Simulation summary

According to r²SCAN, Mn2Ni4InSn (P4mm) has a magnetization M of 1.16 μB per atom.

According to r2SCAN+rVV10, Li5AgS3 (Imm2) has a magnetization M of 0.00 μB per atom.

At the rev-vdW-DF2 level, trigonal Al1 I4 Ru1 Zr4 (P-3m1) shows a magnetization M of 0.00 μB per atom.

According to PBE, rhombohedral Ca1 Mg1 Ni3 Si1 (R3m) has a magnetization M of 0.00 μB per atom.

According to r²SCAN, rhombohedral Al2 Cr3 Cu1 Se8 (R3m) has a magnetization M of 0.00 μB per atom.

According to r²SCAN, monoclinic Hf3 O32 Si8 Zr5 (P2) has a magnetization M of 0.00 μB per atom.

According to PBE, rhombohedral Al1 La2 Pt3 (R-3m) has a magnetization M of 0.00 μB per atom.

At the PBE level, trigonal B2 Ni1 S2 (P-3m1) shows a magnetization M of 0.00 μB per atom.

At the r²SCAN level, hexagonal Ba2 Cr1 O6 Ru1 (P63mc) shows a magnetization M of 0.00 μB per atom.

According to r²SCAN, oP10-iron tetraboride has a magnetization M of 0.04 μB per atom.

According to r2SCAN+rVV10, orthorhombic Eu3 In2 P4 (Pnnm) has a magnetization M of 2.33 μB per atom.

According to r²SCAN, tetragonal Ba1 K1 La1 O5 Ti1 (P4/nmm) has a magnetization M of 0.00 μB per atom.

According to r²SCAN, tetragonal K1 Li1 O6 V2 (I-4) has a magnetization M of 0.00 μB per atom.

According to r²SCAN, orthorhombic calcium metatantalate (Pmc21) has a magnetization M of 0.00 μB per atom.

At the r²SCAN level, Sr3Cu5O10 (P-1) shows a magnetization M of 0.00 μB per atom.

According to r²SCAN, trigonal Mo1 Ta4 W4 (P-3m1) has a magnetization M of 0.00 μB per atom.

At the r²SCAN level, Ca2Cd3Zn (P63/mmc) shows a magnetization M of 0.00 μB per atom.

At the r²SCAN level, monoclinic lanthanum gadolinium oxide (P21/c) shows a magnetization M of 0.00 μB per atom.

According to r2SCAN+U, cubic Ba2 Ni1 O6 Ru1 (Fm-3m) has a magnetization M of 0.40 μB per atom.

At the r2SCAN+rVV10 level, cubic Br6 Ce1 Cs2 Li1 (Fm-3m) (remark: the magnetic order is undecided) shows a magnetization M of 0.10 μB per atom.

At the r2SCAN+rVV10 level, tetragonal thorium chloride (I422) shows a magnetization M of 0.00 μB per atom.

At the r2SCAN+rVV10 level, monoclinic Cl6 Cs2 Sb1 Tl1 (C2/m) shows a magnetization M of 0.00 μB per atom.

At the r²SCAN level, YNi4Hg (F-43m) (remark: the magnetic order is undecided) shows a magnetization M of 0.12 μB per atom.

At the PBE level, tetragonal Cs3 H5 Mg1 (I4/mcm) shows a magnetization M of 0.00 μB per atom.